monoclinic HfO2 (P21/c), In on Hf's site next to interstitial Cu, charge -1, spin 1/2, about C1 symmetry, nucleus: Hf with 7 O at 2.04 to 2.28 Å, 4.36 Å from the atom with the most spin; HSE06 hybrid DFT (remark: hardly checked against measurements for such a metal; this charge is never the stable one; the orbital term is left out, and may be large; the isotropic part lacks core polarization); principal ¹⁷⁷Hf hyperfine value (smallest in size) 38.0 MHz; principal ¹⁷⁷Hf hyperfine value (middle in size) 38.7 MHz; principal ¹⁷⁷Hf hyperfine value (largest in size) 41.8 MHz
HZO (Pc), C(O)–N(O) complex, polar orthorhombic phase, Hf and Zr in alternate (001) planes, charge 0, spin 1/2, on the O site with 2 Hf and 2 Zr at a mean 2.19 Å and the O site with 2 Hf and 2 Zr at a mean 2.19 Å, about C1 symmetry, nucleus: Hf with 6 O at 2.07 to 2.22 Å and 1 C at 2.38 Å, 2.38 Å from the atom with the most spin; HSE06 hybrid DFT (remark: the isotropic part lacks core polarization); principal ¹⁷⁷Hf hyperfine value (smallest in size) 59.4 MHz; principal ¹⁷⁷Hf hyperfine value (middle in size) 61.3 MHz; principal ¹⁷⁷Hf hyperfine value (largest in size) 76.4 MHz